compound & symmetry & system & method & remark & result & expt. \\
\hline
orthorhombic Ga$_{2}$Ta$_{4}$N & Pbam & V$_{\mathrm{N}}^{0}$, periodic cell with 28 atoms & DFT-r2SCAN & - & D(E) averaged from about 0.4 eV below to about 0.4 eV above E$_{F}$ 0.462 states/eV per atom & - \\
cubic AgNi$_{4}$Zr & F$\bar{4}$3m & Au$_{\mathrm{Ag}}$, 1 out of 4 & DFT-r2SCAN & - & D(E) averaged from about 0.4 eV below to about 0.4 eV above E$_{F}$ 0.689 states/eV per atom & - \\
cubic ZnNiAs & F$\bar{4}$3m & Ni$_{\mathrm{As}}^{0}$, periodic cell with 24 atoms & DFT-PBEsol & - & D(E) averaged from about 0.4 eV below to about 0.4 eV above E$_{F}$ 0.526 states/eV per atom & - \\
Sc4Ir2PdZn & R-3m & - & vdW-DF3-opt1 & - & D(E) averaged from about 0.4 eV below to about 0.4 eV above E$_{F}$ 0.587 states/eV per atom & - \\
L12 GaFe$_{3}$ & - & - & r2SCAN-L & - & D(E) averaged from about 0.4 eV below to about 0.4 eV above E$_{F}$ 0.526 states/eV per atom; spin polarisation near the Fermi level -40.10 %; maximum site-projected spin moment 2.436 μ_B & GaFe3 (Fm-3m): ordered moment = 2.18 μB (for Fe, 298 K, site D) \\
Cr2B & I4/mcm & Co substituting for Cr, 1 in 16 & v2-sregTM & - & D(E) averaged from about 0.4 eV below to about 0.4 eV above E$_{F}$ 0.778 states/eV per atom & - \\
hexagonal AgAu$_{2}$Y$_{3}$Cd$_{3}$ & P$\bar{6}$2m & - & DFT-HSE06 & - & D(E) averaged from about 0.4 eV below to about 0.4 eV above E$_{F}$ 0.566 states/eV per atom & - \\
monoclinic V$_{3}$MoSe$_{8}$ & Pm & - & r2SCAN+rVV10 & - & D(E) averaged from about 0.4 eV below to about 0.4 eV above E$_{F}$ 0.281 states/eV per atom; spin polarisation near the Fermi level -14.75 %; maximum site-projected spin moment 1.101 μ_B & - \\
NbIr & P4/mmm & Y substituting for Nb, 1 in 16 & DFT-PBEsol & - & D(E) averaged from about 0.4 eV below to about 0.4 eV above E$_{F}$ 0.825 states/eV per atom & - \\
orthorhombic W$_{2}$Nb$_{4}$Si$_{3}$Ge & Amm2 & - & rev-vdW-DF2 & - & D(E) averaged from about 0.4 eV below to about 0.4 eV above E$_{F}$ 0.588 states/eV per atom & - \\
tetragonal Cu$_{2}$La$_{2}$O$_{5}$ & P4$_{2}$/m & Zr$_{\mathrm{La}}$, 1 out of 8 & DFT-HSE06 & doubtful: the cells may differ in a second way, such as a distortion that only some of them made, so their differences needn't come from the stated change & D(E) averaged from about 0.4 eV below to about 0.4 eV above E$_{F}$ 0.177 states/eV per atom & - \\
trigonal Mo$_{2}$Ti$_{2}$SeTe$_{7}$ & P3m1 & - & rVV10 & - & D(E) averaged from about 0.4 eV below to about 0.4 eV above E$_{F}$ 0.445 states/eV per atom & - \\
rhombohedral LaGe$_{3}$ & R$\bar{3}$m & Si$_{\mathrm{Ge}}$ (12-fold site), 11.1% Si-doped & PBEsol+D3(BJ) & - & D(E) averaged from about 0.4 eV below to about 0.4 eV above E$_{F}$ 0.403 states/eV per atom & - \\
cubic AgCo$_{4}$Hf & F$\bar{4}$3m & Rh$_{\mathrm{Co}}$, 1 out of 16 & DFT-r2SCAN & - & D(E) averaged from about 0.4 eV below to about 0.4 eV above E$_{F}$ 0.879 states/eV per atom; spin polarisation near the Fermi level -55.65 %; maximum site-projected spin moment 1.773 μ_B & - \\
monoclinic Al$_{4}$TaTi$_{3}$ & C2/m & Zn$_{\mathrm{Al}}$ (site 1 of 2), 1 out of 16 & DFT-PBEsol & - & D(E) averaged from about 0.4 eV below to about 0.4 eV above E$_{F}$ 0.773 states/eV per atom & - \\
rhombohedral Ga$_{2}$AgAu$_{4}$La & R$\bar{3}$m & Cd$_{\mathrm{Ag}}$, 1 out of 4 & TM & - & D(E) averaged from about 0.4 eV below to about 0.4 eV above E$_{F}$ 0.378 states/eV per atom & - \\